alpha-quartz silica, (B_Si–H_i) defect complex, charge +1, spin 1/2, about C1 symmetry, nucleus: Si with 4 O at 1.60 to 1.65 Å, 3.39 Å from the atom with the most spin / r²SCAN on HSE06 geometries (remark: HSE06, which gave the structure, may spread the hole too far; the isotropic part lacks core polarization) / Fermi-contact hyperfine coupling a for silicon-29 11.7 MHz / anisotropic HF interaction constant b for ²⁹Si (defined by A∥ = a + 2b) -0.44 MHz
diamond cubic silicon, Cr_i defect, charge +1, spin 5/2, about Td symmetry, nucleus: Si with 4 Si at 2.35 to 2.36 Å, 4.53 Å from the atom with the most spin, mean of 12 alike / DD-PBE0 on HSE06 geometries (remark: the isotropic part lacks core polarization) / Fermi-contact hyperfine coupling a for silicon-29 -2.64 MHz / anisotropic HF interaction constant b for ²⁹Si (defined by A∥ = a + 2b) -0.20 MHz
4H-silicon carbide, (F_C–F_i) defect complex, 4H polytype, charge +1, spin 1/2, on the quasi-cubic site of C, about C1 symmetry, nucleus: Si with 4 C at 1.89 to 1.91 Å, 3.26 Å from the atom with the most spin / HSE06 (remark: probably depends on the cell's size; the isotropic part lacks core polarization) / Fermi-contact hyperfine coupling a for silicon-29 -131 MHz / anisotropic HF interaction constant b for ²⁹Si (defined by A∥ = a + 2b) -0.48 MHz
β-silicon nitride (P6_3/m, #176), (V_N–V_Si) defect complex, charge +1, spin 1, on the N site with 3 Si at a mean 1.73 Å, about C1 symmetry, nucleus: Si with 4 N at 1.70 to 1.75 Å, 1.7 Å from the atom with the most spin / r²SCAN on HSE06 geometries (remark: the isotropic part lacks core polarization) / Fermi-contact hyperfine coupling a for silicon-29 14.0 MHz / anisotropic HF interaction constant b for ²⁹Si (defined by A∥ = a + 2b) -0.78 MHz
zinc-blende Si0.5Ge0.5 (F-43m, #216), V_Si defect, an ordered alloy, charge -1, spin 3/2, about Td symmetry, nucleus: Si with 4 Ge at 2.40 to 2.41 Å, 6.17 Å from the atom with the most spin, mean of 12 alike / DD-PBE0 on HSE06 geometries (remark: the isotropic part lacks core polarization) / Fermi-contact hyperfine coupling a for silicon-29 -3.49 MHz / anisotropic HF interaction constant b for ²⁹Si (defined by A∥ = a + 2b) -0.75 MHz
sinoite (disilicon dinitride oxide), (P_Si–H_i) defect complex, charge -1, spin 1/2, about C1 symmetry, nucleus: Si with 1 O at 1.62 Å and 3 N at 1.73 to 1.74 Å, 3.11 Å from the atom with the most spin / HSE06 (remark: this charge is never the stable one; the isotropic part lacks core polarization) / Fermi-contact hyperfine coupling a for silicon-29 -18.3 MHz / anisotropic HF interaction constant b for ²⁹Si (defined by A∥ = a + 2b) -1.61 MHz